Computed values

GaPt4BaGe (No. 65)
functional: r2SCAN+rVV10
magnetic moment: 0.00 Bohr magnetons per atom

Fe4Mn3 (No. 139)
functional: r²SCAN
enthalpy of formation: 0.06 eV/atom

PtAg5 (P-3m1)
functional: r²SCAN
enthalpy of formation: -0.02 eV/atom

urusovite (CuAlO5As), neutral missing O atom, O-rich
functional: r²SCAN
formation energy: 2.61 eV

Cu5PdLa2 (No. 11)
functional: r²SCAN
enthalpy of formation: -0.27 eV/atom

Pd3EuB (No. 221)
functional: PBEsol
calculated density: 10.10 g cm⁻³
decomposition energy ΔEd (compound minus competing phases): 128 meV atom⁻¹
Fermi-level density of states: 1.27 per eV per atom

ZnLaC (No. 12)
functional: PBEsol
incompressibility: 66 GPa

Ni3ScAs2 (No. 12), B in an interstitial position
functional: r²SCAN
binding energy of a single interstitial B atom: -0.82 eV
relaxation volume Ω_rel of an interstitial boron atom: 9.3 Å³
net spin moment change of the simulation cell after inserting one boron atom: 0.00 Bohr magnetons